According to r2SCAN+rVV10, K<sub>3</sub>ScSe<sub>6</sub>Y<sub>2</sub> (C2/m) has a theoretical energy band gap of 2.06 eV.